Simulation summary

When H2 adsorbed on a full inhibitor layer of butanal (bound by butanal → C4H7O* + ½ H2; 4.0 per nm²) on clean W(110) (1.48 nm² supercell) is calculated with r²SCAN+rVV10, the Δμ per cell on adsorption (positive for positive end outward) is 0.01 e Å, the Δφ on adsorption is -0.01 eV, the ΔZPE for adsorption is 0.06 eV and the molar entropy of adsorption (harmonic) at 250 °C and 1 bar is -77 J/(mol K).

We ran r²SCAN+rVV10 on (2,4-dimethylpentadienyl)(ethylcyclopentadienyl)ruthenium adsorbed on bare TiN(100) (1.16 nm² cell) and found that its Δμ per cell on adsorption (positive for positive end outward) is 0.37 e Å, its Δφ on adsorption is -0.59 eV, its ΔZPE for adsorption is 0.00 eV and its molar entropy of adsorption (harmonic) at 250 °C and 1 bar is -191 J/(mol K).

We ran r²SCAN+rVV10 on pyrrole adsorbed on amorphous Si3N4 with 4.3 NH2 and 4.3 NH per nm² (1.16 nm² cell) (remark: one patch of a glass that a learned potential made; the slab has a lower form) and found that its Δμ per cell on adsorption (positive for positive end outward) is -0.38 e Å, its ΔZPE for adsorption is 0.04 eV and its molar entropy of adsorption (harmonic) at 250 °C and 1 bar is -152 J/(mol K).

We ran r²SCAN+rVV10 on H2 adsorbed on a full inhibitor layer of benzaldehyde (bound by benzaldehyde → C7H5O* + ½ H2; 2.0 per nm²) on clean Mo(110) (1.54 nm² supercell) and found that its Δμ per cell on adsorption (positive for positive end outward) is 0.01 e Å, its Δφ on adsorption is -0.02 eV, its ΔZPE for adsorption is 0.10 eV and its molar entropy of adsorption (harmonic) at 250 °C and 1 bar is -117 J/(mol K).

We ran r²SCAN+rVV10 on benzenethiol adsorbed on amorphous SiO₂ with 4.1×10¹⁴ OH/cm² (1.45 nm² supercell) (remark: one patch of a glass that a learned potential made; the slab has a lower form) and found that its Δμ per cell on adsorption (positive for positive end outward) is -0.05 e Å, its ΔZPE for adsorption is 0.04 eV and its molar entropy of adsorption (harmonic) at 250 °C and 1 bar is -178 J/(mol K).

When H2 adsorbed on Ru(0001), with a full layer of H in fcc hollows (1.01 nm² cell) is calculated with r²SCAN+rVV10, the Δμ per cell on adsorption (positive for positive end outward) is 0.00 e Å, the Δφ on adsorption is 0.00 eV, the ΔZPE for adsorption is 0.02 eV and the molar entropy of adsorption (harmonic) at 250 °C and 1 bar is -43 J/(mol K).

We ran r²SCAN+rVV10 on MoOF4 adsorbed on amorphous Ta₂O₅ with 4.7×10¹⁴ OH/cm² (1.27 nm² supercell) (remark: includes a surface proton's move; one patch of a glass that a learned potential made; the slab has a lower form) and found that its Δμ per cell on adsorption (positive for positive end outward) is -1.03 e Å, its ΔZPE for adsorption is 0.04 eV and its molar entropy of adsorption (harmonic) at 250 °C and 1 bar is -196 J/(mol K).

When (dimethylamino)trimethylsilane adsorbed on clean Pt(111) (1.07 nm² supercell) is calculated with r²SCAN+rVV10 (remark: its electronic state is in doubt), the Δμ per cell on adsorption (positive for positive end outward) is 0.95 e Å, the Δφ on adsorption is -1.61 eV, the ΔZPE for adsorption is 0.01 eV and the molar entropy of adsorption (harmonic) at 250 °C and 1 bar is -202 J/(mol K).

We ran r²SCAN+rVV10 on H2O adsorbed on a full inhibitor layer of ethanol (bound by EtOH + OH* → C2H5O* + H2O; 5.4 per nm²) on amorphous Al₂O₃ with 7.2×10¹⁴ OH/cm² (1.11 nm² supercell) (remark: one patch of a glass that a learned potential made; the reference surface relaxed to a lower form; the slab has a lower form) and found that its Δμ per cell on adsorption (positive for positive end outward) is 0.13 e Å, its ΔZPE for adsorption is 0.11 eV and its molar entropy of adsorption (harmonic) at 250 °C and 1 bar is -146 J/(mol K).

When (dimethylamino)trimethylsilane adsorbed on bare Cu(110) (1.08 nm² cell) is calculated with r²SCAN+rVV10, the Δμ per cell on adsorption (positive for positive end outward) is 0.72 e Å, the Δφ on adsorption is -1.24 eV, the ΔZPE for adsorption is 0.00 eV and the molar entropy of adsorption (harmonic) at 250 °C and 1 bar is -191 J/(mol K).

We ran r²SCAN+rVV10 on WCl5 adsorbed on clean Co(0001) (0.84 nm² supercell) (remark: its electronic state is in doubt) and found that its Δμ per cell on adsorption (positive for positive end outward) is -0.16 e Å, its Δφ on adsorption is 0.33 eV, its ΔZPE for adsorption is 0.01 eV and its molar entropy of adsorption (harmonic) at 250 °C and 1 bar is -194 J/(mol K).

When pyridine adsorbed on amorphous TiO₂ with 4.1×10¹⁴ OH/cm² (1.46 nm² supercell) is calculated with r²SCAN+rVV10 (remark: one patch of a glass that a learned potential made), the Δμ per cell on adsorption (positive for positive end outward) is 0.52 e Å, the ΔZPE for adsorption is 0.07 eV and the molar entropy of adsorption (harmonic) at 250 °C and 1 bar is -170 J/(mol K).

When tetraisopropoxohafnium adsorbed on amorphous MoO3 with 4.1 OH per nm² (a model of molybdenum's native oxide) (1.46 nm² cell) is calculated with r²SCAN+rVV10 (remark: includes a rearrangement of the surface; one patch of a glass that a learned potential made), the Δμ per cell on adsorption (positive for positive end outward) is 0.38 e Å, the ΔZPE for adsorption is 0.10 eV and the molar entropy of adsorption (harmonic) at 250 °C and 1 bar is -266 J/(mol K).

When H2O adsorbed on a full inhibitor layer of butanal (bound by butanal + H* → C4H9O*; 3.0 per nm²) on m-ZrO₂(1̄11) hydroxylated with 4.5 bridging OH nm⁻² (1.33 nm² supercell) is calculated with r²SCAN+rVV10, the Δμ per cell on adsorption (positive for positive end outward) is 0.06 e Å, the ΔZPE for adsorption is 0.12 eV and the molar entropy of adsorption (harmonic) at 250 °C and 1 bar is -159 J/(mol K).

We ran r²SCAN+rVV10 on B2H6 adsorbed on adsorbate-free Si(100) with p(2×2) dimer buckling (1.18 nm² supercell) and found that its Δμ per cell on adsorption (positive for positive end outward) is 0.25 e Å, its ΔZPE for adsorption is 0.01 eV and its molar entropy of adsorption (harmonic) at 250 °C and 1 bar is -134 J/(mol K).

When MoOCl4 adsorbed on clean amorphous HfO₂ (1.19 nm² supercell) is calculated with r²SCAN+rVV10 (remark: one patch of a glass that a learned potential made; the adsorbed molecule has a nearly broken bond), the Δμ per cell on adsorption (positive for positive end outward) is -0.31 e Å, the ΔZPE for adsorption is 0.02 eV and the molar entropy of adsorption (harmonic) at 250 °C and 1 bar is -186 J/(mol K).

We ran r²SCAN+rVV10 on tetrakis(dimethylamido)molybdenum adsorbed on Cu₂O(100) with a bridging OH density of 5.6 nm⁻², as a model of the native oxide on Cu (1.43 nm² supercell) and found that its Δμ per cell on adsorption (positive for positive end outward) is 0.38 e Å, its ΔZPE for adsorption is 0.01 eV and its molar entropy of adsorption (harmonic) at 250 °C and 1 bar is -195 J/(mol K).

We ran r²SCAN+rVV10 on MoO2Br2 adsorbed on a-WO₃ with 4.1 OH/nm² (W native oxide model) (1.46 nm² supercell) (remark: one patch of a glass that a learned potential made) and found that its Δμ per cell on adsorption (positive for positive end outward) is 0.17 e Å, its ΔZPE for adsorption is 0.02 eV and its molar entropy of adsorption (harmonic) at 250 °C and 1 bar is -179 J/(mol K).

We ran r²SCAN+rVV10 on (tert-butyl)phosphine adsorbed on a-Si₂N₂O (NH₂: 1.7 nm⁻², OH: 3.4 nm⁻², NH: 3.4 nm⁻²) (1.18 nm² supercell) (remark: one patch of a glass that a learned potential made; the slab has a lower form) and found that its Δμ per cell on adsorption (positive for positive end outward) is 0.19 e Å, its ΔZPE for adsorption is 0.02 eV and its molar entropy of adsorption (harmonic) at 250 °C and 1 bar is -152 J/(mol K).

We ran r²SCAN+rVV10 on MoF6 adsorbed on bare cubic TaN(100), distorted (1.54 nm² supercell) (remark: a structure isn't fully relaxed; the ideal slab's distortion is peculiar to this cell) and found that its Δμ per cell on adsorption (positive for positive end outward) is -1.21 e Å, its Δφ on adsorption is 1.45 eV, its ΔZPE for adsorption is 0.03 eV and its molar entropy of adsorption (harmonic) at 250 °C and 1 bar is -200 J/(mol K).